Simulation summary

At the r²SCAN level, Mo substitution for W at the (114)[1-10] symmetric tilt GB in C11b-type WSi2 (solute swapped for a W atom 2.5 Å from the plane of the boundary, one per 0.82 nm² of boundary area) (remark: not checked against measurements) shows a segregation energy relative to a substitutional site in bulk WSi2 (negative = favorable segregation) of -0.04 eV.